{"compound": "S migration along the hcp Ru (10-11)[1-210] symmetric tilt GB", "method": "RPBE", "remark": "the same calculation in r2SCAN missed its lab check", "activation energy including any defect formation (along [1-210]) [eV]": 2.00, "activation energy including any defect formation (along [10-1-2]) [eV]": 3.43, "activation energy in the easiest direction minus the bulk's [eV]": -0.77, "activation energy in the easiest direction minus the bulk's, plus the segregation energy [eV]": -1.72}
{"compound": "Zr diffusion along the coincidence interface of Ru(0001) with Ti-terminated TiN(111)", "system": "matched at 16:13 surface cells, rotated by 13.9°, TiN strained by 0.3% and 0.3%", "method": "RPBE", "remark": "the same calculation in r2SCAN missed its lab check; an idealized interface", "activation energy including any defect formation (along [2-1-10]) [eV]": 3.65, "activation energy including any defect formation (along [01-10]) [eV]": 3.65, "activation energy in the easiest direction minus the bulk's [eV]": -0.78, "activation energy in the easiest direction minus the bulk's, plus the segregation energy [eV]": -1.07}
{"compound": "C diffusion along the Σ7 (111) twist grain boundary in fcc Cu", "method": "RPBE", "remark": "the same calculation in r2SCAN missed its lab check", "activation energy including any defect formation (along [3-2-1]) [eV]": 0.70, "activation energy including any defect formation (along [14-5]) [eV]": 0.70, "activation energy in the easiest direction minus the bulk's [eV]": -0.35, "activation energy in the easiest direction minus the bulk's, plus the segregation energy [eV]": -0.81}
{"compound": "interphase-boundary diffusion of Hf along coincidence-matched Cu(111)/Ta-terminated WC-prototype TaN(0001)", "system": "matched at 4:3 surface cells, rotated by 30°, TaN strained by -0.6% and -0.6%", "method": "PBEsol", "remark": "the same calculation in r2SCAN missed its lab check; an idealized interface; may depend on the cell's width", "activation energy including any defect formation (along [-101]) [eV]": 1.05, "activation energy including any defect formation (along [1-21]) [eV]": 1.05, "activation energy in the easiest direction minus the bulk's [eV]": -0.69, "activation energy in the easiest direction minus the bulk's, plus the segregation energy [eV]": -0.79}
{"compound": "interphase-boundary diffusion of W along coincidence-matched Mo(110)/Ta-terminated WC-prototype TaN(0001)", "system": "matched at 15:14 surface cells, rotated by 0.4°, TaN strained by 1.4% and -0.7%", "method": "r²SCAN", "remark": "this method missed its lab check; an idealized interface", "activation energy including any defect formation (along [-111]) [eV]": 4.79, "activation energy including any defect formation (along [1-12]) [eV]": 4.40, "activation energy in the easiest direction minus the bulk's [eV]": -0.31, "activation energy in the easiest direction minus the bulk's, plus the segregation energy [eV]": -0.32}
{"compound": "lattice diffusion of Si in fcc Rh", "method": "RPBE", "remark": "the same calculation in r2SCAN missed its lab check", "activation energy including any defect formation [eV]": 2.62}
{"compound": "boundary diffusion of Si in fcc Ir along the Σ11 (113)[1-10] symmetric tilt boundary", "method": "r²SCAN", "remark": "this method missed its lab check", "activation energy including any defect formation (along [1-10]) [eV]": 2.70, "activation energy including any defect formation (along [33-2]) [eV]": 3.22, "activation energy in the easiest direction minus the bulk's [eV]": -0.51, "activation energy in the easiest direction minus the bulk's, plus the segregation energy [eV]": -1.05}